Simulation summary

Calculations on O in an interstitial position adjacent to O in an interstitial position in 4H-CSi (4H polytype, charge +1, spin 1/2, about Cs symmetry, nucleus: C with 4 Si at 1.87 to 1.90 Å, 2.93 Å from the atom with the most spin, mean of 2 alike) with HSE (remark: this charge is never the stable one) yield a principal ¹³C hyperfine value (smallest in size) of 10.6 MHz, a principal ¹³C hyperfine value (middle in size) of 10.9 MHz, a principal ¹³C hyperfine value (largest in size) of 18.7 MHz and a core-polarization part of the isotropic ¹³C hyperfine coupling of -2.31 MHz.
Calculations on C substituting for O adjacent to H in an interstitial position in beta-Ga2O3 (C2/m, No. 12) (charge 0, spin 1/2, on the O site with 3 Ga at a mean 1.91 Å, about Cs symmetry, nucleus: C with 1 H at 1.08 Å and 3 Ga at 1.91 to 2.09 Å, part of the defect and with the most spin) with HSE (remark: this charge is never the stable one) yield a principal ¹³C hyperfine value (smallest in size) of -20.3 MHz, a principal ¹³C hyperfine value (middle in size) of -22.1 MHz, a principal ¹³C hyperfine value (largest in size) of 161 MHz and a core-polarization part of the isotropic ¹³C hyperfine coupling of -68.9 MHz.
With HSE, we obtain for C on N's site next to C on N's site in beta-Si3N4 (P63/m) (charge -1, spin 1/2, on the N site with 3 Si at a mean 1.73 Å and the N site with 3 Si at a mean 1.73 Å, about C3h symmetry, nucleus: C with 3 Si at 1.78 Å, part of the defect and with the most spin, mean of 2 alike) (remark: this charge is never the stable one) a principal ¹³C hyperfine value (smallest in size) of 32.8 MHz, a principal ¹³C hyperfine value (middle in size) of 32.8 MHz, a principal ¹³C hyperfine value (largest in size) of 150 MHz and a core-polarization part of the isotropic ¹³C hyperfine coupling of -44.5 MHz.
With HSE, we obtain for substitutional Cl in cubic diamond (C) (charge +1, spin 1, about C2v symmetry, nucleus: C with 4 C at 1.52 to 1.55 Å, 2.25 Å from the atom with the most spin, mean of 4 alike) a principal ¹³C hyperfine value (smallest in size) of 15.9 MHz, a principal ¹³C hyperfine value (middle in size) of 16.2 MHz, a principal ¹³C hyperfine value (largest in size) of 20.8 MHz and a core-polarization part of the isotropic ¹³C hyperfine coupling of -0.92 MHz.
With HSE, we obtain for substitutional Ge adjacent to C in an interstitial position in diamond cubic Si (Fd-3m, No. 227) (charge +1, spin 1/2, about Cs symmetry, nucleus: C with 3 Si at 1.77 to 1.85 Å, part of the defect and with the most spin) (remark: sensitive to the k-mesh; rough, as it's sensitive to the k-mesh) a principal ¹³C hyperfine value (smallest in size) of 8.62 MHz, a principal ¹³C hyperfine value (middle in size) of 8.68 MHz, a principal ¹³C hyperfine value (largest in size) of 160 MHz and a core-polarization part of the isotropic ¹³C hyperfine coupling of -59.8 MHz.
Calculations on C substituting for Si adjacent to Ge substituting for Si in alpha-quartz O2Si (charge +1, spin 1/2, about C1 symmetry, nucleus: C with 3 O at 1.27 to 1.28 Å, part of the defect, 2.48 Å from the atom with the most spin) with HSE yield a principal ¹³C hyperfine value (smallest in size) of -0.85 MHz, a principal ¹³C hyperfine value (middle in size) of -1.07 MHz, a principal ¹³C hyperfine value (largest in size) of 2.14 MHz and a core-polarization part of the isotropic ¹³C hyperfine coupling of 0.01 MHz.
With HSE, we obtain for C on Al's site next to interstitial O in α-Al2O3 (R-3c) (charge 0, spin 1/2, about C1 symmetry, nucleus: C with 3 O at 1.20 to 1.35 Å, part of the defect, 2.43 Å from the atom with the most spin) (remark: this charge is never the stable one) a principal ¹³C hyperfine value (smallest in size) of -7.20 MHz, a principal ¹³C hyperfine value (middle in size) of 8.33 MHz, a principal ¹³C hyperfine value (largest in size) of -14.3 MHz and a core-polarization part of the isotropic ¹³C hyperfine coupling of -7.95 MHz.
Calculations on C substituting for O adjacent to the O vacancy in monoclinic HfO4Zr (Pc, No. 7) (polar orthorhombic phase, Hf and Zr in alternate (001) planes, charge -1, spin 1/2, on the O site with 1 Hf and 2 Zr at a mean 2.11 Å and the O site with 2 Hf and 2 Zr at a mean 2.19 Å, about C1 symmetry, nucleus: C with 2 Zr at 2.08 to 2.18 Å and 2 Hf at 2.12 to 2.15 Å, part of the defect, 4.43 Å from the atom with the most spin) with HSE (remark: this charge is never the stable one) yield a principal ¹³C hyperfine value (smallest in size) of 2.58 MHz, a principal ¹³C hyperfine value (middle in size) of 3.02 MHz, a principal ¹³C hyperfine value (largest in size) of 17.0 MHz and a core-polarization part of the isotropic ¹³C hyperfine coupling of -4.33 MHz.
With HSE, we obtain for C on O's site next to F on O's site in monoclinic HfO2 (P21/c) (charge +2, spin 1/2, on the O site with 3 Hf at a mean 2.08 Å and the O site with 3 Hf at a mean 2.08 Å, about C1 symmetry, nucleus: C with 1 O at 1.45 Å and 2 Hf at 2.18 to 2.20 Å, part of the defect and with the most spin) a principal ¹³C hyperfine value (smallest in size) of 28.5 MHz, a principal ¹³C hyperfine value (middle in size) of 35.8 MHz, a principal ¹³C hyperfine value (largest in size) of 224 MHz and a core-polarization part of the isotropic ¹³C hyperfine coupling of -72.5 MHz.
With HSE, we obtain for C in an interstitial position in monoclinic O2Zr (charge +1, spin 1/2, about C1 symmetry, nucleus: C with 2 O at 1.40 Å and 2 Zr at 2.34 to 2.39 Å, part of the defect and with the most spin) (remark: this charge is never the stable one) a principal ¹³C hyperfine value (smallest in size) of 49.9 MHz, a principal ¹³C hyperfine value (middle in size) of 51.4 MHz, a principal ¹³C hyperfine value (largest in size) of 235 MHz and a core-polarization part of the isotropic ¹³C hyperfine coupling of -67.6 MHz.